Calculated properties

Within r2SCAN, Al on the Ni site in nickel monosilicide (NiSi) (Pmmn) (1-in-16 replacement) is found to have a substitution energy E_sub of 2.46 eV.

Cs on the Ba site in scheelite-type barium tungsten oxide (1-in-4 replacement) was studied in r2SCAN, where its substitution energy E_sub equals 6.21 eV.

Ga substituting for Cd in MgCdHg2Te4 (P-42m) (1 in 4) was studied in HSE06 (remark: doubtful: it includes the strain energy of another functional's geometry), where its substitution energy E_sub equals 0.92 eV.

Within PBEsol, As substituting for Au in Hf4AuGeN2 (P-6m2) (1 in 4) is found to have a substitution energy E_sub of -0.24 eV.